DFT results

Co₂Si₃, slab model of the (0001) surface, thickness ≈ 9 Å, Ge substituted for the outermost Si by TM -> calculated band-gap energy 0.00 eV
MgP₂ (space group No. 64) by HSE06 -> lattice parameter a 7.425 Å, lattice parameter b 8.327 Å, unit-cell parameter c 10.85 Å
(110) Pb₅S₄Se surface (space group No. 87), d_slab = 13.3 Å by SCAN+rVV10 (remark: doubtful: it includes the strain energy of another functional's geometry) -> surface formation energy 0.43 J/m^2
(100) Pb₂SnS₃ surface (space group No. 71), d_slab = 8.3 Å by r²SCAN -> average distance from each atom to its closest neighbor 2.671 Å, separation of the film's two opposite outermost atomic planes 6.636 Å, closest atom–atom distance 2.604 Å
(101̄0) Ca₂RuGa₃ surface (space group No. 194), d_slab = 14.2 Å by GGA-PBEsol -> surface formation energy 0.92 J/m^2
(100) KAuO₂ surface (space group No. 63), d_slab = 10.8 Å by GGA-PBEsol -> calculated min. direct gap 1.245 eV
HfTiS₂Se₂ (space group No. 6), freestanding sheet, number of layers: 2 by GGA-PBEsol (remark: doubtful: the gap is so narrow that the bands may be crossed or inverted) -> calculated min. direct gap 0.143 eV
TiIrAu, (100) film, about 13 Å thick (on the ordered crystal's own axes), with Ag for the outermost Au by HSE06 -> calculated band-gap energy 0.00 eV
RuOsTe₄ (space group No. 10), Te_Os⁰, 24 atoms/cell by r²SCAN -> mean radial displacement of the defect's first coordination shell (positive outward) 0.238 Å, largest host-atom relaxation distance 0.262 Å
LiCa2NSe (space group C2/m) by r²SCAN -> volume 18.5 A^3/atom
TiPd2 (space group I4/mmm), Na substituting for Ti, 1 in 9 by GGA-PBEsol -> substitution energy 2.91 eV
Sr₂GeO₄ (space group No. 14), Rb_Sr (8-fold site), substituted fraction x = 1/8 by MACE-MPA-0+D3(BJ) (machine-learned potential) -> substitution energy 4.07 eV
ilmenite NiTiO3 (space group R-3) by optPBE-vdW (remark: not the ground state) -> largest local magnetic moment (spin contribution) 1.518 μ_B [lab value: ordered moment = 2.3 μB (for Ni, neutron diffraction)]
(110) MgY₂S₃ surface (space group No. 139), d_slab = 10.7 Å by LDA -> mean density of states in a window of roughly ±0.2 eV centred on EF 0.375 states/eV per atom
ZrRuAl (space group No. 189) by HSE06 -> mean density of states in a window of roughly ±0.2 eV centred on EF 0.582 states/eV per atom
(112̄0) MgTiN₂ surface (space group No. 166), d_slab = 13.5 Å by HSE06 -> EA 2.90 eV